Crystal  Symmetry  System  Method  Remark  Result
ordered GeTe0.75Se0.25  R3m  Tb at the Ge position, on the 9b lattice site at 0.16, 0.84, 0.33  r²SCAN+rVV10 with HSE06 band edges  4f levels left out  (+/0) level relative to the valence band maximum 0.48 eV; (+/0) level's depth below the conduction band minimum 0.00 eV
Ca4Al2Si2O11  C2  O vacancy, site 4c at 0.22 0.23 0.99  HSE06 hybrid DFT  further charges may be stable  (2+/+) level relative to the valence band maximum 3.70 eV; (2+/+) level's depth below the conduction band minimum 2.87 eV; (+/0) level relative to the valence band maximum 4.16 eV; (+/0) level's depth below the conduction band minimum 2.41 eV
Ac3Si2S8I  C2/c  S on Si's site  HSE06 hybrid DFT  -  (2+/+) level relative to the valence band maximum 1.28 eV; (2+/+) level's depth below the conduction band minimum 2.73 eV; (+/0) level relative to the valence band maximum 1.30 eV; (+/0) level's depth below the conduction band minimum 2.71 eV; (0/2-) level relative to the valence band maximum 1.90 eV; (0/2-) level's depth below the conduction band minimum 2.11 eV
As4BeCdSn2  I-4  missing Be atom  r²SCAN+rVV10 with HSE06 band edges  further charges may be stable  (0/2-) level relative to the valence band maximum 0.17 eV; (0/2-) level's depth below the conduction band minimum 0.67 eV
HfO2  Pca21  Al on Hf's site next to Ti on Hf's site  r2SCAN meta-GGA  Al_Hf–Ti_Hf(-8) may not be converged; some electrons of Al_Hf–Ti_Hf(-8) may be the host's own  (3-/8-) level relative to the valence band maximum 5.12 eV
silicon disulfide (SiS2)  P2_1/c  S-on-Si antisite  HSE06 hybrid DFT  further charges may be stable  (2+/+) level relative to the valence band maximum 1.05 eV; (2+/+) level's depth below the conduction band minimum 3.03 eV; (+/0) level relative to the valence band maximum 1.12 eV; (+/0) level's depth below the conduction band minimum 2.96 eV; (0/2-) level relative to the valence band maximum 2.61 eV; (0/2-) level's depth below the conduction band minimum 1.47 eV
As4HgIn4Se  R3m  Sn at the In position, Wyckoff site 3a, x = 0, y = 0, z = 0.4  r²SCAN+rVV10 with HSE06 band edges  Its formation energy is below zero at every Fermi level, so either the crystal takes up this defect in bulk, or a competing phase that would limit it isn't listed  (+/0) level relative to the valence band maximum 0.30 eV; (+/0) level's depth below the conduction band minimum 0.00 eV
BaHf2O5  C2/m  interstitial H  HSE06 hybrid DFT  -  (+/-) level relative to the valence band maximum 3.89 eV; (+/-) level's depth below the conduction band minimum 1.22 eV